amorphous Hf28.2Sc7.3Al4.8O29.8N29.8 by r2SCAN+rVV10 (remark: a learned potential made the glass; this method failed its lab check; its conductivities tend to be low) -> Allen-Feldman thermal conductivity (600 K) 0.958 W/(m K)
amorphous Si:H (5 at.% H, 2.381 g/cc) by r2SCAN+rVV10 (remark: a learned potential made the glass; this method failed its lab check; its conductivities tend to be low) -> Allen-Feldman thermal conductivity (600 K) 0.836 W/(m K)